Calculated properties

r2SCAN+rVV10//rev-vdW-DF2 predicts that the conversion of adsorbed Rh(acac)3 into adsorbed Rh(CH3C(O)CHC(CH2)O)(acac)2 plus adsorbed H on Rh(211) covered beforehand with 4.5 Si per nm² (1.78 nm² cell, acac: acetylacetonate) (remark: the same calculation in rev-vdW-DF2 missed its lab check on clean surfaces' barriers; the slab's lower magnetic state isn't used) has a forward barrier Ea,fwd, referenced to the adsorbed reactant of 0.59 eV, a saddle-point energy with respect to the gaseous reactant of -3.15 eV and a transition-state energy relative to that on the clean surface, both referenced to the gas phase of 0.11 eV.

DFT (r2SCAN) predicts that an In atom (bonded to 5 O; 2.96 Å from the defect) at an O vacancy holding one H (charge +1; as H on metal; the missing O was bonded to 1 In and 3 Zn; nearest metals Zn at 2.0 Å, In at 2.2 Å, Zn at 2.3 Å, In at 3.0 Å and Zn at 3.1 Å) in amorphous In-Zn oxide (In:Zn = 1:1) (remark: not checked against measurements; a learned potential made the glass; includes a lasting rearrangement of the glass; without the cell's charged background, about 0.2 eV higher per unit of positive charge; with the core hole its sign may differ) has an In 1s BE shift (initial state only) vs. mean In BE of the defect-free film of -0.01 eV and a ΔEB(In 1s, initial state) with respect to the same site in the defect-free cell of 0.11 eV.

HISS predicts that a Te_O center in α-alumina [#167] (net spin moment: 1 μB for charge +5, 0 μB for charge +4, metastable defect configuration for charge +4) (remark: it has rearranged away from the named sites; an unsure charge correction) has an offset ΔQ of the potential energy curve minima for charge states +5 and +4 of 2.47 amu^½ Å and a largest single-atom relaxation between charge states +5 and +4 of 0.16 Å.

DFT (PBEsol) gives the Ag Σ3 (111)[1-10] symmetric tilt grain boundary (fcc) (loading along the GB normal at 0 K, no Poisson relaxation, 12-site bicrystal cell, narrowest dimension 2.9 Å, GB separation 14 Å, cutoff 450 eV, strain from clean bicrystal length L0, σ > 0 in tension) (remark: not fully relaxed) a σn at ε = 18.75% of 10.1 GPa, a σn at ε = 19.5% of 10.3 GPa and a σn at ε = 21% of 9.8 GPa.

RPBE on r2SCAN geometries predicts that K_i in amorphous Ni55W45 (largest-void insertion with ionic relaxation, mean of the per-site values) (remark: not checked against measurements; a learned potential made the glass; other atoms move most in some hops) has a dissolution energy at the saddle point of the lowest-barrier hop, relative to bulk K of 7.44 eV.

DFT (r2SCAN) gives an O atom (bonded to 3 In and 1 Zn at 1.96 to 2.20 Å) in amorphous In-Ga-Zn-O (In:Ga:Zn = 2:3:1) (defect-free quenched configuration #7) (remark: such values missed their lab check; a learned potential made the glass) a ¹⁷O NMR quadrupolar coupling parameter C_Q of -2.46 MHz and an EFG asymmetry parameter η of 0.22.

HSE06 ΔSCF on r2SCAN geometries predicts that Cu on Ga's site next to Se on As's site in zinc-blende GaAs [F-43m] (charge -1, atom: As with 1 Cu at 2.35 Å and 3 Ga at 2.42 to 2.43 Å, 2.4 Å from the defect) (remark: such values missed their lab check; one k-point can split like atoms by about 0.3 eV) has an As 3d core-level binding energy shift from the defect-free crystal of -0.73 eV.

DFT (PBEsol) gives O diffusion along the coincidence interface of Cu(111) with C-terminated 3C-SiC(-1-1-1) (13:9 heterointerface supercell, azimuthal angle 13.9°, misfit strain of -1.4% and -1.4% accommodated in SiC) (remark: the same calculation in r2SCAN missed its lab check; an idealized interface) an interstitial O Em ∥ [-101] of 1.32 eV and an interstitial O Em ∥ [1-21] of 1.32 eV.

ωB97M-V//r2SCAN+rVV10 gives NF3 adsorbed on hydroxylated m-HfO2(001), 7.6 bridging OH nm⁻² (coverage 0.95 per nm², reacted: split into NO (with O from the surface, on O) and 3 × F (on Hf), 3 F-N bonds opened) (remark: not checked against measurements; other products may be lower) an adsorption energy of the reacted state relative to the gas-phase molecule (negative if exothermic) of -5.74 eV.

r2SCAN+rVV10 with HSE06 band edges predicts that a Co_Mo center in α-molybdenum ditelluride (remark: less sure for a partly filled d or f shell; a charge may not be stable; this method missed its lab check) has a trap level Et − Ev (−/2−) of 1.16 eV and a trap depth Ec − Et (−/2−) of 0.03 eV.

G0W0@ωB97X-D3(BJ)//ωB97X-D3(BJ) predicts that gaseous Pt(MeCp) (name: (methylcyclopentadienyl)platinum) (remark: not checked against measurements) has an ionisation energy of occupied level 13, counted from the highest, degenerate levels grouped of 13.1 eV, an ionisation energy of occupied level 14, counted from the highest, degenerate levels grouped of 14.1 eV, an ionisation energy of occupied level 15, counted from the highest, degenerate levels grouped of 14.6 eV, an ionisation energy of occupied level 16, counted from the highest, degenerate levels grouped of 16.6 eV, an ionisation energy of occupied level 17, counted from the highest, degenerate levels grouped of 17.4 eV and an ionisation energy of occupied level 18, counted from the highest, degenerate levels grouped of 18.0 eV.

HSE06 on r2SCAN geometries predicts that an O atom (bonded to 1 Ga and 3 Zn at 1.86 to 2.09 Å) in amorphous gallium-zinc oxide (1:5 Ga:Zn) (defect-free quenched configuration #6) (remark: such values missed their lab check; a learned potential made the glass; the sign means little, as η is near 1) has a ¹⁷O NMR quadrupolar coupling parameter C_Q of -2.06 MHz.